Calculations on a Ru atom (bonded to 7 C, and to 2 Al of the surface) of intact adsorbed tricarbonyl(1,3-cyclohexadiene)ruthenium on clean RuAl(110) slab (θ = 1.00 nm⁻²) with RPBE ΔSCF on r2SCAN+rVV10 geometries (remark: not checked against measurements; less sure for a transition metal in a compound) yield a core-level Ru 3d5/2 binding-energy shift (relative to Ru bonded to 7 C in gaseous Ru(chd)(CO)3, after adding the adsorbate-free surface's work function) of -2.36 eV.